First-principles data

transition-state theory on rev-vdW-DF2//r2SCAN+rVV10 gives the reaction O-H* + Hf(OiPr)4 → O-Hf(OiPr)3* + iPrOH (Hf(OiPr)4 = tetraisopropoxohafnium) on OH-covered Cu2O(100) (5.6 bridging OH per nm²), a model for native Cu oxide (1.43 nm² cell, gas at 10 Pa) (remark: this method missed its lab check on sticking probabilities; crowded by its periodic images) a log10 of the reverse rate constant in s⁻¹ (250 °C) of 11.2 and a log10 of the reaction probability per collision (250 °C) of 0.0.
r2SCAN+rVV10 gives the reaction OH* + EtOH → OEt* + H2O (EtOH = ethanol) on a-HfO2 (6.7 OH/nm²) (1.19 nm² cell) (remark: this method missed its lab check on barriers; one patch of a glass that a learned potential made) an activation barrier (from the adsorbed state) of 0.57 eV and a transition-state energy (relative to the separated reactants) of -0.63 eV.
PBEsol on HSE06 geometries gives a Ni_i center in 4H-silicon carbide (4H polytype, charge +2, spin 1, about C3v symmetry, nucleus: Ni with 6 C at 2.08 to 2.26 Å and 6 Si at 2.15 to 2.56 Å, part of the defect and with the most spin) (remark: transition-metal guests' couplings missed their lab check; the orbital term is left out, and may be large) an axial ⁶¹Ni hyperfine coupling b (A∥ = a + 2b) of 0.94 MHz.
harmonic transition-state theory on rev-vdW-DF2 gives ZnCl* → Zn* + Cl* on Ru(0001) (remark: this method missed its lab check on barriers) a log10 of the forward rate constant in s⁻¹ (200 °C) of 11.9, a log10 of the forward rate constant in s⁻¹ (300 °C) of 11.9, a log10 of the forward rate constant in s⁻¹ (400 °C) of 11.9 and a log10 of the backward rate constant in s⁻¹ (300 °C, per site at unit coverages) of 7.3.
HSE06 ΔSCF predicts that a Ge atom (bonded to 1 H at 1.50 Å, 1 O at 1.80 Å and 2 Ge at 2.47 to 2.49 Å; 0.3 Å into the Ge from the interface) in a stack of Al2O3 on (001) germanium (remark: atoms' shifts narrowly missed their lab check; one small model of the interface) has a core-level Ge 2p binding-energy shift (relative to the mean line inside the Ge) of 0.34 eV.
r2SCAN-D4//ωB97X-D3(BJ) gives the gas-phase dissociative ionization e⁻ + Mo(MeCp)(CO)(NO) → Mo(MeCp)(NO) + CO⁺ + 2 e⁻ (remark: not checked against measurements; the double hybrid and the other functionals disagree; a ground state's spin is unsure) a thermochemical threshold energy at 0 K of 16.20 eV.
r²SCAN predicts that an added Al atom (bonded to 1 O at 1.85 Å and 5 N at 1.95 to 2.28 Å; in the electrode's outer plane) at Al on N's site (in the electrode's outer plane) in a stack of metal-insulator-metal stack of monoclinic (010) HfO2 with (001) TiN electrodes and an additional oxygen dose of 7.5 × 10¹⁴ atoms/cm² (remark: one small model of the interface; includes a wider rearrangement of the stack; atoms move off their sites) has a Bader charge of Al (ground state) of 2.54 e.
rev-vdW-DF2 gives the reaction C2H4* → 2 CH2* on Mo/Si-terminated tetragonal MoSi2(110) (remark: this method missed its lab check) an activation barrier from the adsorbed reactant of 1.49 eV and an energy of the transition state relative to the gas-phase reactant of 0.24 eV.
a collision-limit estimate on CCSD(T)//PBE0-D3(BJ) gives the gas-phase reaction W(CO)5(PH3) → W(CO)4(PH3) + CO (remark: not checked against measurements) a log10 of an upper bound on the high-pressure rate constant in s⁻¹ (200 °C) of -1.5, a log10 of an upper bound on the high-pressure rate constant in s⁻¹ (300 °C) of 2.1 and a log10 of an upper bound on the high-pressure rate constant in s⁻¹ (400 °C) of 4.6.
r²SCAN predicts that polar orthorhombic HfO2 (space group 29) with cation-site La at 6.25% and compensating O vacancies on 1.56% of the O sublattice ((111) film at -2% biaxial strain, one quasi-random Hf30La2O63 cell) (remark: not checked against measurements) has a lattice constant a of 5.236 Å, a lattice constant b of 5.031 Å and a lattice constant c of 5.093 Å.
harmonic transition-state theory on optB88-vdW//rev-vdW-DF2 predicts that the loss of one H atom from adsorbed CH3CH2OH to the Mo(110) surface, leaving CH3CHOH* and H*, at a fluorine precoverage of 10.7 atoms per nm² (1.12 nm² cell) (remark: the same calculation in rev-vdW-DF2 missed its lab check on clean surfaces' barriers; the layer has a lower arrangement that the search missed; the barrier may be too high, as the path starts above the reactants' lowest state; the layer rearranges into a higher form than its reference, and a lower one may exist) has a log10 of the forward rate constant in s⁻¹ (200 °C) of -0.1, a log10 of the forward rate constant in s⁻¹ (300 °C) of 2.2 and a log10 of the forward rate constant in s⁻¹ (400 °C) of 3.8.
r2SCAN+rVV10 gives polar orthorhombic (Pca21) Hf0.5Zr0.5O2 with Sc on 6.25% of the cation sites and compensating vacancies on 1.56% of the O sites (clamped to the polar phase's (111) plane at +1% biaxial strain, in its own lowest orientation, one quasi-random Hf15Zr15Sc2O63 cell) a mean Bader charge of Sc of 2.12 e, a mean Bader charge of Hf of 2.73 e, a mean Bader charge of Zr of 2.69 e and a mean Bader charge of O of -1.36 e.
HSE predicts that GaN (wurtzite), Lu content 33.3% of cation sites (stress-free, one quasi-random Ga32Lu16N48 cell, single domain) (remark: the same calculation in r2SCAN+rVV10 missed its lab check) has a piezoelectric constant d33 of 13.5 pm/V, a piezoelectric constant d31 of -5.5 pm/V, a piezoelectric constant d15 of -3.8 pm/V and a piezoelectric constant d33,f of a clamped film (along c) of 7.69 pm/V.
PBEsol + Landauer transport predicts that the fcc Cu(111) / fluorite PtAl2(110) junction (listed from the bottom up, matched at 14:3 surface cells, strained by up to 2.4%, each crystal's close-packed rows turned from the last one's by 4°) (remark: the same calculation in r2SCAN missed its lab check on sharp joins of pure metals; an idealized interface) has a specific resistance of 0.440 fΩ m², a mean electron reflection probability (incident from the lower Cu) of 38.9 %, a mean electron reflection probability (incident from the upper PtAl2) of 21.2 % and a Landauer conductance per area of 0.6828 ×10¹⁵ S/m².
PW6B95-D3(BJ)//ωB97X-D3(BJ) predicts that the gas-phase reaction Hf(CH3O)3Cp + Si(NH2)4 → Hf(CH3O)3(NH2) + Si(NH2)3(cyclo[CHCHCHCHCH]) (second reactant: a molecular model of an amino group; surface modeled: silicon nitride) (remark: not checked against measurements; another of the model's groups binds in the highest saddle, which may lie too low) has a transition-state enthalpy at 298 K (relative to the separated reactants, singlet path, step 1 of 2) of 82.1 kJ/mol.
scalar-relativistic r2SCAN predicts that a neutral Li atom interacting with a neutral Cd atom in vacuum (lowest electronic state found) has a highest occupied orbital energy (0.8 Å apart) of -3.96 eV, a highest occupied orbital energy (0.9 Å apart) of -3.69 eV, a highest occupied orbital energy (1 Å apart) of -3.51 eV, a highest occupied orbital energy (1.1 Å apart) of -3.38 eV, a highest occupied orbital energy (1.2 Å apart) of -3.26 eV and a highest occupied orbital energy (1.3 Å apart) of -3.15 eV.
ωB97M-V//ωB97X-D3(BJ) predicts that NbOCl2⁺ → NbOCl⁺ + Cl (gas phase) (remark: not checked against measurements) has a dissociation energy at 0 K of 3.98 eV.
r2SCAN+rVV10 predicts that an inhibitor layer of pivalic acid (bound by tBuCOOH + NH2* → C5H9O2* + NH3) on non-crystalline Si3N4 with 4.3 surface NH2 and 4.3 surface NH per square nanometer (1.16 nm² cell, 0.9 molecules per nm²) (remark: one patch of a glass that a learned potential made; the slab has a lower form) has a mean length of the O-Si bonds to the surface of 1.71 Å, a mean Bader charge of a molecule's largest adsorbed fragment of -0.88 e and a change in the cell's dipole moment from the uninhibited surface (positive if its positive end points outward) of -0.07 e Å.
ωB97M-V/SMD//B3LYP-D4 predicts that the third intermediate in the aqueous cleavage of the Si-O bond of Si(OH)2(O⁻)-OSiH3 (a cluster model of SiO2 in an alkali) by water (helped by H3PO4) (3 further explicit waters, etchant at 1 mol/L, associative path; at this point: adduct) has a Si-O Wiberg bond order (bond to the leaving group) of 0.35, an intrinsic atomic orbital charge on the central Si of 1.87 e and an intrinsic atomic orbital charge on the leaving O of -0.85 e.
DD-RSH-CAM gives vanadium (V, which isn't a vacancy) on W's site in 2H-WSe2 (P63/mmc) (remark: this method missed its lab check) a highest stable charge of 0.00 e and a lowest stable charge of -1 e.
r²SCAN gives interstitial O in a stack of orthorhombic Hf0.5Zr0.5O2 between W(001) electrodes with 6.0 more O per nm² (3.0 Å inside the electrode from interface 1, 7.5×10¹³ per cm²) (remark: one site in one model) a length of the O atom's shortest bond, to W of 1.96 Å and a Bader charge of the O atom of -1.31 e.
PBEsol (partly with r2SCAN force constants) + T-matrix and Boltzmann transport predicts that a Sb_In center in zinc-blende indium arsenide (charge +2, no free-carrier scattering, 1e20 defects/cm³) (remark: the same calculation in r2SCAN missed its lab check on dopants that give free carriers; the defect's scattering is probably a little low; the host's gap nearly or wholly closes in this functional) has a lattice thermal conductivity at 300 K (free paths limited by boundaries to 20 nm) of 2.67 W/(m K), a lattice thermal conductivity at 300 K (free paths limited by boundaries to 100 nm) of 5.45 W/(m K) and a lattice thermal conductivity at 300 K (free paths limited by boundaries to 1000 nm) of 10.8 W/(m K).
LAK on r2SCAN geometries gives an In atom (bonded to 5 O at 2.06 to 2.35 Å) in amorphous InGaZnO4 (cooled at 270 K/ps) (defect-free, quenched sample 4) (remark: such values missed their lab check, which had only other elements; a learned potential made the glass) a quadrupole coupling C_Q of ¹¹⁵In of 240 MHz.
vdW-DF2 predicts that Ru(EtCp)2 adsorbed on bare Cu(111) (coverage 0.67 per nm², intact) (remark: the same calculation in r2SCAN+rVV10 missed its lab check) has an adsorption energy (negative if bound) of -0.63 eV.